r²SCAN+rVV10 with HSE06 band edges run on Fm-3m Al(111) on I-42m Cu2ZnGeS4(103) (remark: this method failed a lab check: a barrier's change between two metals on one substrate) finished: n-type Schottky barrier height = 0.83 eV, p-type Schottky barrier height = 0.83 eV
r²SCAN+rVV10 run on LaOF(100) grown on Nb(110) (remark: an idealized interface; this method failed its lab check) finished: inverse areal capacitance of the interface with ions free to relax = -0.7 m²/F, additional equivalent oxide thickness (EOT) including ionic relaxation = -0.2 Å
r²SCAN+rVV10 run on SrCO3(100) grown on HfSe2(0001) finished: interface separation energy = 0.25 J/m^2, shortest interfacial contact distance = 2.97 Å, dipole potential step across the interface = 0.12 eV
r²SCAN+rVV10 run on Pd(111) on CdF2(110) (fluorite structure) (remark: this method failed a lab check: a work of adhesion's change between two substrates) finished: work of interfacial separation per unit area = 1.06 J/m^2, work of adhesion Wad (at most 2γ_metal) = 1.06 J/m^2, angle of contact = 116 °
r²SCAN+rVV10 run on Ga2O3(010) (β-gallia type) covered by In(101) (remark: this method failed a lab check: a work of adhesion's change between two substrates) finished: work of interfacial separation per unit area = 1.28 J/m^2, work of adhesion Wad (at most 2γ_metal) = 1.03 J/m^2, angle of contact = 0 °
HSE06 + SOC run on In0.4375Al0.5625As0.9375P0.0625/InAsP (P fraction 0.5625) heterojunction on a (001) InP substrate finished: ΔEc (InAs0.4375P0.5625 relative to In0.4375Al0.5625As0.9375P0.0625) = -0.548 eV, ΔEv (In0.4375Al0.5625As0.9375P0.0625 relative to InAs0.4375P0.5625) = -0.130 eV, calculated energy gap of In0.4375Al0.5625As0.9375P0.0625 = 1.575 eV, calculated energy gap of InAs0.4375P0.5625 = 0.896 eV
r²SCAN with HSE06 band edges run on PtCoO2/diamond(001) contact (remark: this method failed its lab check) finished: n-type Schottky barrier height = 3.20 eV, p-type Schottky barrier height = 2.09 eV
r²SCAN+rVV10 with HSE06 band edges run on AgAlTe2(110)/Al5C3N(0001) interface finished: ΔEv (AgAlTe2 relative to Al5C3N) = 0.69 eV, ΔEc (AgAlTe2 relative to Al5C3N) = 0.35 eV
dielectric-dependent PBE0 run on Si covered by La0.9Hf0.1O1.55 (remark: a learned potential made the glass; this method failed its lab check) finished: calculated band-gap energy of the gate insulator = 5.158 eV
r²SCAN with HSE06 band edges run on Co2Si on 4H-SiC(0001) (remark: this method failed its lab check) finished: n-type Schottky barrier height = 1.55 eV, p-type Schottky barrier height = 1.58 eV
r²SCAN+rVV10 run on YOF(0001) grown on AlP(111)A finished: interface separation energy = 1.18 J/m^2, shortest interfacial contact distance = 1.87 Å, dipole potential step across the interface = -1.17 eV
r²SCAN+rVV10 run on PdTe2(0001) grown on CaZn2P2(0001) finished: shortest interfacial contact distance = 2.72 Å, dipole potential step across the interface = 0.12 eV
r2SCAN run on a-SiO2/largely crystalline HfO2 with a dipole layer of mixed oxide, 50% In plus 50% Nb, dosed at 10.9×10¹⁴ cations cm⁻² (remark: a learned potential made the glass; this method failed its lab check) finished: gate threshold voltage shift = -0.185 V, added thickness = 4.273 Å, energy per cation with respect to the bulk crystalline oxide = 0.191 eV
r2SCAN run on Pt5Ga3/CdZnTe2(110) contact finished: energy per unit interface area = 0.84 J/m^2
a dielectric-dependent hybrid + SOC run on BiInO3/K0.5Ag0.5NbO3 heterojunction on a (001) NdScO3 substrate finished: ΔEv (BiInO3 relative to K0.5Ag0.5NbO3) = 0.237 eV, calculated energy gap of BiInO3 = 3.551 eV, calculated energy gap of K0.5Ag0.5NbO3 = 2.705 eV
r²SCAN+rVV10 run on ZrGeO4(001) grown on GeS(001) finished: interface separation energy = 0.42 J/m^2, shortest interfacial contact distance = 2.36 Å, dipole potential step across the interface = 0.25 eV
r²SCAN+rVV10 run on Nb3B4(001) grown on Sn(110) finished: interface separation energy = 3.15 J/m^2, shortest interfacial contact distance = 2.76 Å, contact potential difference Φ(Nb3B4) − Φ(Sn) = -0.50 eV
HSE06 + SOC run on In0.125Ga0.875As0.6875P0.3125/GaAs heterojunction on a (001) GaAs substrate finished: ΔEc (GaAs relative to In0.125Ga0.875As0.6875P0.3125) = -0.030 eV, ΔEv (In0.125Ga0.875As0.6875P0.3125 relative to GaAs) = -0.105 eV, calculated energy gap of In0.125Ga0.875As0.6875P0.3125 = 1.439 eV, calculated energy gap of GaAs = 1.304 eV
r²SCAN+rVV10 with HSE06 band edges run on monolayer WS2 stacked on monolayer GaS finished: ΔEc (WS2 relative to GaS) = -0.288 eV
r2SCAN run on TiZn2/AlGaN2(0001) contact finished: energy per unit interface area = -0.57 J/m^2
r2SCAN run on interstitial sodium impurity at the film-substrate interface of GaP on Si(001), 1.69×10¹⁴ per cm² finished: energy of an interstitial in Si away from the interface, relative to the main interface site = -0.02 eV, energy of the interstitial configuration at the interface, measured from the primary interface site = 0.00 eV, energy difference, bulk interstitial in GaP minus principal interface site = 0.19 eV
r²SCAN with HSE06 band edges run on Mo3Os on 3C-SiC(001) (remark: this method failed its lab check) finished: n-type Schottky barrier height = 0.52 eV, p-type Schottky barrier height = 1.71 eV
r2SCAN run on Te_Si at the TiN(001)/Si(001) interface, 1.35×10¹⁴ per cm² (remark: a lone dopant may differ; an idealized interface; this method failed its lab check) finished: n-type SBH modulation by the interfacial dopant, relative to the undoped contact = 0.05 eV
r2SCAN run on In in place of Ge at the interface of NiGe(101) on Ge(111), 1.79×10¹⁴ per cm² (remark: an idealized interface; this method failed its lab check) finished: energy change on moving the impurity from bulk germanium to the interface = -1.13 eV, interfacial segregation energy relative to bulk NiGe = -0.70 eV, partitioning energy (bulk NiGe minus bulk Ge) = -0.44 eV
r²SCAN+rVV10 run on scheelite-type SrMoO4(001) covered by Au(111) finished: equilibrium interface separation deq = 2.53 Å
r2SCAN run on Ru2B3/Ge(001) contact finished: energy per unit interface area = 1.17 J/m^2
r²SCAN+rVV10 run on Au(001) on CoSi(110) (FeSi structure) finished: work of interfacial separation per unit area = 2.54 J/m^2, work of adhesion Wad (at most 2γ_metal) = 2.54 J/m^2, angle of contact = 34 °, equilibrium interface separation deq = 1.63 Å
r²SCAN+rVV10 run on P-3m1 HfS2(0001) on R-3m Bi2Te2S(0001) finished: interface separation energy = 0.24 J/m^2, shortest interfacial contact distance = 3.58 Å, dipole potential step across the interface = 0.11 eV
dielectric-dependent PBE0 run on amorphous SiZrO4 on GaSb (remark: a learned potential made the glass; this method failed its lab check) finished: calculated band-gap energy of the gate insulator = 7.309 eV
r²SCAN+rVV10 with HSE06 band edges run on Fm-3m LiBr(100) on I4/mmm Rb2CaH4(001) finished: ΔEv (LiBr relative to Rb2CaH4) = -0.60 eV, ΔEc (LiBr relative to Rb2CaH4) = 1.11 eV
r²SCAN+rVV10 run on Fm-3m Pt(110) on Fdd2 TiP2S6(100) (remark: this method failed a lab check: work of separation) finished: interface separation energy = 1.80 J/m^2
r²SCAN+rVV10 run on NbSi2(0001) grown on K3As(0001) (remark: this method failed a lab check: work of separation) finished: interface separation energy = 0.72 J/m^2